{"compound": "H at an interstitial site in amorphous In-Si oxide (In:Si = 14:1 at. ratio)", "system": "N = 152 atoms, sample 3, EF − E_CBM = 0, with respect to ½H2", "method": "HSE06 (relaxed in HSE06)", "remark": "a learned potential made the glass; not checked against measurements; the trap may ionise in a larger cell; includes a lasting rearrangement of the glass", "formation energy at the most stable site (charge -1, as a hydroxyl beside two trapped electrons) [eV]": 0.16}
{"compound": "interstitial H in amorphous In-Ga-Zn oxide (In:Ga:Zn = 1:1:4)", "system": "156-atom sample no. 5, Fermi level at the conduction band minimum, against ½H2", "method": "DD-PBE0", "remark": "a learned potential made the glass; not checked against measurements", "formation energy at the most stable site (charge -1, counting only the hydride at -1) [eV]": 0.19}
{"compound": "hydrogen interstitial defect in amorphous In-Al-Zn oxide of metal composition In:Al:Zn = 3:1:2", "system": "N = 154 atoms, sample 4, EF − E_CBM = 0, with respect to ½H2", "method": "DFT-r2SCAN", "remark": "a learned potential made the glass; not checked against measurements; includes a lasting rearrangement of the glass", "formation energy at the most stable site (charge -1, as a hydroxyl beside two trapped electrons) [eV]": 0.30}
{"compound": "hydrogen interstitial defect in amorphous In-Si-Zn oxide of metal composition In:Si:Zn = 3:1:2", "system": "N = 145 atoms, sample 4, EF − E_CBM = 0, with respect to ½H2", "method": "DFT-r2SCAN", "remark": "a learned potential made the glass; not checked against measurements", "formation energy at the most stable site (charge +1) [eV]": -1.07, "formation energy at the most stable site (charge -1, counting only the hydride at -1) [eV]": 0.59}
{"compound": "hydrogen interstitial defect in amorphous In-Sn-Zn oxide of metal composition In:Sn:Zn = 4:1:1", "system": "N = 150 atoms, sample 4, EF − E_CBM = 0, with respect to ½H2", "method": "DD-PBE0", "remark": "a learned potential made the glass; not checked against measurements", "formation energy at the most stable site (charge +1) [eV]": -1.14, "formation energy at the most stable site (charge -1, counting only the hydride at -1) [eV]": 1.00}
{"compound": "interstitial H in amorphous In-Zn oxide (In:Zn = 1:2)", "system": "156-atom sample no. 1, Fermi level at the conduction band minimum, against ½H2", "method": "HISS", "remark": "a learned potential made the glass; not checked against measurements", "formation energy at the most stable site (charge +1) [eV]": -0.80, "formation energy at the most stable site (charge -1, counting only the hydride at -1) [eV]": 0.54}
{"compound": "hydrogen interstitial defect in amorphous In-Ga-Zn oxide of metal composition In:Ga:Zn = 2:2:1", "system": "N = 168 atoms, sample 4, EF − E_CBM = 0, with respect to ½H2", "method": "DFT-HSE06", "remark": "a learned potential made the glass; not checked against measurements", "formation energy at the most stable site (charge -1, counting only the hydride at -1) [eV]": 0.39}